| Compound | Symmetry | System | Functional | Remark | Result |
|---|---|---|---|---|---|
| In5PAs4 | No. 160 | - | GGA-PBEsol | - | volume 27.6 Å³/atom |
| Ni3Al4 | C2/m | - | vdW-DF2 | - | density of states within about 0.2 eV of the Fermi level 0.483 states/eV per atom |
| (100)-oriented NbO2 surface | No. 12 | 18.5 Å thick layer | GGA-PBE | - | mean distance to the nearest neighbour 1.930 Å; distance between the film's outermost nuclei 18.14 Å; shortest distance between two atoms 1.790 Å |
| CdHgSTe | R3m | neutral Cd interstitial, 28-atom cell | PBE0 | - | calculated widest gap near the Fermi level 1.749 eV; calculated gap between filled and empty levels 1.749 eV |
| (11-20)-oriented CoFe surface | No. 166 | 8.9 Å thick layer | GGA-PBE | - | mean distance to the nearest neighbour 2.441 Å; distance between the film's outermost nuclei 7.673 Å; shortest distance between two atoms 2.365 Å |
| (100)-oriented orthorhombic CaTiO3 surface | - | 8.2 Å thick layer | GGA-PBEsol | - | mean distance to the nearest neighbour 1.956 Å; distance between the film's outermost nuclei 7.270 Å; shortest distance between two atoms 1.755 Å |
| InGaAlN3 | No. 156 | Hg incorporated on the In sublattice (site 1 of 2), 1 of 6 replaced | GGA-PBE | doubtful: it includes the strain energy of another functional's geometry | substitution energy 2.82 eV |
| (11-20)-oriented Ni2SSe surface | No. 187 | 5.4 Å thick layer | GGA-PBE | - | density of states within about 0.2 eV of the Fermi level 0.787 states/eV per atom |